Calculated properties

A (20-1)-oriented surface of monoclinic Sb2C4O5F12 (space group C2/c, no. 15) was studied in r²SCAN+D4, where its γ_surf equals 0.11 J m⁻².

rhombohedral Sc3Ni8Ag (space group R3m, no. 160) was studied in r2SCAN meta-GGA, where its mean atomic volume equals 13.2 Å³ per atom.

Within the RPA on formation and cohesion (on r²SCAN's orbitals), monoclinic ordered Hf0.5Zr0.5O2 (space group P2_1, no. 4) is found to have an atomisation energy per atom within the random phase approximation (RPA) of 7.40 eV per atom.

Within r2SCAN meta-GGA, Co4Pd3 (space group I4/mmm) is found to have an incompressibility of 193 GPa.